formula, symmetry, theory, remark, result
NaNdS2, R-3m, r²SCAN, 4f levels left out, linear pressure coefficient of Eg -64.1 meV/GPa; calculated band gap volume deformation potential 2.76 eV; calculated rate of change of the minimum vertical gap with the natural logarithm of volume 2.07 eV; modulus of hydrostatic compression 43.1 GPa
Zn2(HPO3)2·5H2O, P-1, r²SCAN, -, linear pressure coefficient of Eg 61.3 meV/GPa; calculated band gap volume deformation potential -1.52 eV; calculated rate of change of the minimum vertical gap with the natural logarithm of volume -1.55 eV; modulus of hydrostatic compression 24.8 GPa
C17H15NO4, P1, r2SCAN+rVV10, -, linear pressure coefficient of Eg -101 meV/GPa; calculated band gap volume deformation potential 1.26 eV; calculated rate of change of the minimum vertical gap with the natural logarithm of volume 1.05 eV; modulus of hydrostatic compression 12.5 GPa
ZnV2O4, Cm, r2SCAN+U, -, linear pressure coefficient of Eg -10.2 meV/GPa; calculated band gap volume deformation potential 1.96 eV; calculated rate of change of the minimum vertical gap with the natural logarithm of volume 2.09 eV; volume scaling exponent of the magnetic moment 0.24; modulus of hydrostatic compression 191 GPa